Simulation summary

Crystal	System	Method	Remark	Mean in-plane stress (positive if tensile) [GPa]	Imposed biaxial strain (positive if tensile) [%]
perovskite SrTiO3 with 4 Ca for Sr in 8 formula units	one quasi-random cell, (111) film clamped to the lattice of SrRuO3, space group P1	LDA	not checked against measurements	3.9	1.09